DFT results

## BaC₃F in P3̄m1, no. 164
r²SCAN results
density: 4.45 g/cm³
energy above competing phases: 42 meV/atom
cohesive energy: 6.46 eV/atom
states at Fermi level: 0.16 per eV per atom

## Ba₅Ge₂N₆ in C2/c, no. 15
r2SCAN+rVV10 results
volume: 19.9 Å³ per atom

## K₂Ag₃In in Pmma, no. 51
r²SCAN results
net magnetic moment: 0.00 μB per atom

## Cs4Rb2C32Te9 in Pmm2
r2SCAN+rVV10 results
mean surface energy of the equilibrium shape: 0.34 J/m²
share of the equilibrium shape on its main form of face: 84 %
flatness of the equilibrium shape: 10.23
elongation of the equilibrium shape: 1.02
sphericity of the equilibrium shape: 0.44

## HfMo2O8 in P213
HSE06 results
calculated least direct gap: 5.09 eV
calculated band gap with spin-orbit coupling: 4.99 eV

## Zr₂CBi₂ in P6₃/mmc, no. 194
r²SCAN results
formation energy: -0.65 eV per atom

## GeSi13C14 in Pmm2
r2SCAN+rVV10 results
shear modulus: 200 GPa
Young's modulus: 463 GPa

## La₄Bi₂MgO₄ in Cmce, no. 64
HSE06 with spin-orbit coupling results
excess of the least direct gap over the band gap by HSE06 with spin-orbit coupling: 0.05 eV
narrowing of HSE06's band gap by spin-orbit coupling: 0.56 eV

## Ba2CaOsO6 in Fm-3m
PBEsol results
largest atomic moment: 0.68 μB
magnetisation: 0.00 T
size of the spin polarisation at Fermi level: 0.00 %
lead of parallel spins over the best other order: -31 meV per magnetic atom

## Mn₂Ni₄GaSn in P4/mmm, no. 123, (112) surface
r²SCAN results
work function: 4.58 eV

## Fe₇Be₆Al in P4/mmm, no. 123
r²SCAN results
volume: 10.0 Å³ per atom

## MoPt₃ in I4/mmm, no. 139
r²SCAN results
shear modulus: 125 GPa
Young's modulus: 327 GPa

## TiS2 in P63/mmc
r2SCAN+rVV10 results
density: 3.25 g/cm³
cohesive energy: 5.04 eV/atom
states at Fermi level: 0.131 per eV per atom
measured: TiS2 (P-3m1): density 3.21 g/cm³ (polycrystal), cohesive energy 4.94 eV per atom (heats of formation)

## In₂SiO₅ in Pnnm, no. 58
r²SCAN results
net magnetic moment: 0.00 μB per atom

## NaLi₂Sb in Fm3̄m, no. 225, (331) surface
r2SCAN+rVV10 results
surface energy: 0.63 J/m²

## Sr₂GeO₄ (strontium orthogermanate) in Pnma, no. 62
r²SCAN results
volume: 14.9 Å³ per atom

## half-Heusler YPdSb
HSE06 results
calculated band gap: 0.43 eV

## LiCuAl₂Te₄ in I4̄, no. 82
r2SCAN+rVV10 results
bulk modulus: 44 GPa

## CaAgN in I4/mmm, no. 139
r²SCAN results
net magnetic moment: 0.00 μB per atom

## TiV₂O₇ in Pa3̄, no. 205, (100) surface
r²SCAN results
surface energy: 0.39 J/m²

## Ti₂FeCo₃Ge₂ in Pn3̄m, no. 224, neutral point defect V_Fe, at the Fe-rich extreme
r²SCAN results
formation energy: -0.32 eV

## MgTiN2 in Pmc21, neutral N vacancy, N-rich
r²SCAN results
formation energy: 3.21 eV

## Ca₂PdAu in Fm3̄m, no. 225, (110) surface
BEEF-vdW, on RPBE's structures results
remark: relaxed again to a volume 8% larger than its try's
adsorption energy of H by BEEF-vdW: -0.20 eV
adsorption energy of CO by BEEF-vdW: -0.70 eV
adsorption energy of H less that of CO by BEEF-vdW: 0.50 eV

## Mn₄Ir₇Si₆ in Im3̄m, no. 229
r²SCAN results
net magnetic moment: 0.00 μB per atom